DFT results

## ScIn2Bi2As [P-6m2]
PBE+D3(BJ) results
lattice constant a: 4.663 angstrom
lattice parameter c: 11.04 angstrom
density: 6.130 g cm⁻³
mean nearest-neighbour distance: 2.744 angstrom

## MnZn$_2$Te$_3$ [Imm2, #44]
DFT (PBE) results
remark: not the ground state
lattice constant a: 4.404 angstrom
lattice parameter b: 13.21 angstrom
lattice parameter c: 6.240 angstrom
density: 5.201 g cm⁻³
mean nearest-neighbour distance: 2.688 angstrom

## Ge$_2$SbGaTe$_5$ [P3m1, #156], -1.5% biaxial strain parallel to (0001)
rev-vdW-DF2 results
lattice constant a: 4.132 angstrom
lattice parameter c: 17.04 angstrom
density: 6.425 g cm⁻³
mean nearest-neighbour distance: 2.912 angstrom
shortest center-to-vertex distance in the Ga coordination polyhedron: 2.763 angstrom
distance from gallium to the furthest atom in its first coordination sphere: 3.084 angstrom

## Ta$_3$NbO$_{10}$ [Pmm2, #25], uniaxial strain ∥ [001]: +1.5%
DFT (r2SCAN) results
lattice constant a: 3.823 angstrom
lattice parameter b: 7.283 angstrom
lattice parameter c: 6.295 angstrom
density: 7.538 g cm⁻³
mean nearest-neighbour distance: 1.929 angstrom
shortest center-to-vertex distance in the Ta coordination polyhedron: 1.920 angstrom

## SiGe [Pmna, #53], -1% biaxial strain parallel to (001)
DFT (r2SCAN) results
lattice constant a: 3.886 angstrom
lattice parameter b: 7.772 angstrom
lattice parameter c: 5.585 angstrom
density: 3.966 g cm⁻³
mean nearest-neighbour distance: 2.371 angstrom
shortest center-to-vertex distance in the Si coordination polyhedron: 2.349 angstrom

## GeMnFe$_3$O$_7$ [P6$_3$, #173]
PBE+U results
lattice constant a: 8.043 angstrom
lattice parameter c: 4.969 angstrom

## Au$_2$WS$_4$ [P$\bar{4}$2m, #111]
rev-vdW-DF2 results
lattice constant a: 5.729 angstrom
lattice parameter c: 5.248 angstrom
density: 6.805 g cm⁻³
mean nearest-neighbour distance: 2.337 angstrom

## Ta$_2$NbAl$_9$ [Fmmm, #69]
DFT (PBE) results
lattice constant a: 5.456 angstrom
lattice parameter b: 8.593 angstrom
lattice parameter c: 16.37 angstrom
density: 6.038 g cm⁻³
mean nearest-neighbour distance: 2.725 angstrom
shortest center-to-vertex distance in the Ta coordination polyhedron: 2.725 angstrom